With SevenNet-l3i5 (machine-learned potential), we obtain for barium lanthanum nickel arsenide (BaLaNi2As2) (space group #164) a bulk modulus B of 75 GPa.

Calculations on InSn intermetallic (space group #123) (at 3 GPa) with optB88-vdW yield a calculated electronic band gap of 0.00 eV. In experiments on InSn (phase not stated) at ambient pressure, the band gap is 0 eV (a metal, no gap).

Calculations on yttrium gallium indium nitride (Y3Ga2InN6) (space group #12) with PBEsol (remark: doubtful: the gap is so narrow that the bands may be inverted) yield an orientationally averaged effective hole mass (harmonic average) of 0.577 m₀.

Calculations on AgSiP (space group #160) with r2SCAN yield a lowest zone-center optical phonon frequency (negative if imaginary) of 86.13 cm-1.